First-principles data

compound, symmetry, lab value, method, remark, result
NaAuS3, #15, -, DFT (r2SCAN), -, calculated E_g (direct) 2.09 eV; calculated SOC-corrected band gap 1.66 eV
CaSi2, #186, -, DFT (r2SCAN), -, real part of the relative permittivity at 633 nm 16; imaginary part of the relative permittivity at 633 nm 7.8
C12H6CdF2N2O4, #15, -, r2SCAN+rVV10, -, electron effective mass m_n* (density of states) 3.1 m₀; N_C (300 K) 1.3e+20 cm⁻³; CB1–CB2 separation 0.12 eV; m_h* 3.6 m₀; valence-band density-of-states effective mass 8.3 m₀; valence band effective density of states N_v at 300 K 6e+20 cm⁻³
La6AuZn, I4/mmm, -, DFT (r2SCAN), -, mean atoms-in-molecules (AIM) charge on La 0.49 e; mean atoms-in-molecules (AIM) charge on Au -1.76 e; mean atoms-in-molecules (AIM) charge on Zn -1.19 e
Pd4Au4In, #139, -, DFT (r2SCAN), -, Fermi-level DOS projected onto Pd 4d orbitals (per eV per Pd atom) 0.33; Fermi-level DOS projected onto Au 5d orbitals (per eV per Au atom) 0.11; Fermi-level DOS projected onto In 5s orbitals (per eV per In atom) 0.17; Fermi-level DOS projected onto In 5p orbitals (per eV per In atom) 0.29
NdMnPO, #129, -, DFT (r2SCAN), -, electron effective mass m_n* (density of states) 9.7 m₀; N_C (300 K) 7.5e+20 cm⁻³; separation between the lowest conduction band and the next one of the same spin 0.00 eV; m_h* 1.1 m₀; valence-band density-of-states effective mass 3.0 m₀; valence band effective density of states N_v at 300 K 1.3e+20 cm⁻³
Sc4Ir3Al16, #123, -, DFT (r2SCAN), -, "bare plasma frequency ω_pl 2.77 eV; v_F,rms 5.07 ×10⁵ m/s; interconnect figure of merit ρλ 35.6 ×10⁻¹⁶ Ω m²; minimum plasma energy ħω_p 1.96 eV; Drude plasma energy (maximum over directions) 3.09 eV; product of bulk resistivity and mean free path (ρ_0λ) along the optimal axis 30.3 ×10⁻¹⁶ Ω m²"
PtCu2Zn6, #164, -, DFT (r2SCAN), -, Fermi-level DOS projected onto Pt 5d orbitals (per eV per Pt atom) 0.15; Fermi-level DOS projected onto Cu 3d orbitals (per eV per Cu atom) 0.054; Fermi-level DOS projected onto Zn 3d orbitals (per eV per Zn atom) 0.005
RbAgCu2Br4, #23, -, r2SCAN+rVV10, -, absolute value of eQV_zz/h at the bromine nucleus 122 MHz; highest-frequency Br NQR line 70.0 MHz
K3UNb2O9, #164, -, r2SCAN+U, -, volume magnetization μ_0M 0.056 T
Cu2Ru3O8, #12, -, DFT (r2SCAN), -, C46 -1.6 GPa
MgNiAl4O8, #160, -, r2SCAN+U shifted to the HSE06 gap, -, index of refraction at 589 nm for light polarized perpendicular to the c-axis 1.75; real part of the refractive index for E ∥ c at 589 nm 1.77
SnBi2Se, P21/m, -, r2SCAN+rVV10, -, R at λ = 450 nm 52 %; R at λ = 550 nm 53 %; R at λ = 633 nm 54 %; R at λ = 650 nm 56 %
BaMo2O4(PO4)2, #14, -, DFT (r2SCAN), -, main component V_zz of the EFG tensor at Ba -7.84 ×10²¹ V/m²; asymmetry parameter η of the Ba EFG tensor 0.83; absolute value of eQV_zz/h at the barium nucleus 44.8 MHz; highest-frequency Ba NQR line 24.8 MHz; main component V_zz of the EFG tensor at Mo -9.86 ×10²¹ V/m²; asymmetry parameter η of the Mo EFG tensor 0.78
YbPd2Sn, Fm-3m, "band gap = 0 eV (a metal, no gap)", DFT (r2SCAN), -, calculated energy gap 0.00 eV
Sr4Ca4Mn7FeO24, Cm, -, hybrid DFT (HSE06), -, calculated single-spin-channel band gap 2.17 eV
Ba2BiSbS5, #36, -, hybrid DFT (HSE06), -, calculated energy gap 0.65 eV
AgVO2F2, #11, -, hybrid DFT (HSE06), -, calculated E_g (direct) 2.64 eV; calculated SOC-corrected band gap 2.51 eV
NaAgIrCl6, #163, -, DFT (r2SCAN), -, volume magnetization μ_0M 0.056 T; spin polarization at the Fermi level -97 %
β-Ti3Au, Pm-3n, -, DFT (r2SCAN), -, formation energy -0.39 eV atom⁻¹
NiZrF6, #225, -, r2SCAN+U, -, Néel point 5.4 K; magnetic ordering temperature in the mean-field approximation 7.3 K; Θ_CW -8.5 K; magnon bandwidth W 2.0 meV; maximum magnon velocity v_max 1.4 km s⁻¹
KCeCu2Cl8, #2, -, r2SCAN+U, -, hole effective mass along [100] 2.9 m₀; hole mass 9° off the c-axis 25 m₀
Na2CePaTe4, #10, -, r2SCAN+rVV10, -, abs(m_spin) on Ce (SOC) 1.14 μ_B; abs(m_spin) on Pa (SOC) 1.35 μ_B; total m_s (with SOC) 2.91 μB per formula unit
Ba3Ga2(HPO3)6, #148, -, DFT (r2SCAN), -, effective mass of electrons 0.85 m₀
LuCu6O8I, Fm-3m, -, DFT (r2SCAN), -, main component V_zz of the EFG tensor at Lu 0.00 ×10²¹ V/m²; main component V_zz of the EFG tensor at Cu -6.74 ×10²¹ V/m²; asymmetry parameter η of the Cu EFG tensor 0.05; absolute value of eQV_zz/h at the copper nucleus 35.9 MHz; highest-frequency Cu NQR line 17.9 MHz; main component V_zz of the EFG tensor at I 0.00 ×10²¹ V/m²
Cr2CoB2, #71, -, DFT (r2SCAN), -, volume per atom 8.8 Å³ per atom
Pd4GeAs, #62, -, DFT (r2SCAN), -, mean atoms-in-molecules (AIM) charge on Pd -0.13 e; mean atoms-in-molecules (AIM) charge on Ge 0.46 e; mean atoms-in-molecules (AIM) charge on As 0.07 e
K2PaSb2Se6, #12, -, r2SCAN+rVV10, -, effective mass of electrons 1.10 m₀
SrMg3Al8, P3m1, -, DFT (r2SCAN), "metallic, and in good metals electrons carry most of the heat", B/G 2.10; longitudinal sound velocity 6.15 km s⁻¹; sound velocity v_T (shear mode) 3.32 km s⁻¹; mean sound velocity v_m 3.71 km s⁻¹; Debye temp. 408 K; minimum lattice thermal conductivity 0.97 W/(m K)
SnTaO3, C2, -, DFT (r2SCAN), -, L* 64; a* (CIELAB colour) -7; b* value -4; C* (CIELAB color) 8
Ra2PtH6, Cmce, -, hybrid DFT (HSE06), -, calculated energy gap 2.99 eV
YCr4Cm3O12, #6, -, r2SCAN+U, -, E_hull 2 meV per atom; calculated density 8.99 g/cm^3; total moment μ_tot 7 μB per formula unit; ΔE_f with SOC -3.092 eV atom⁻¹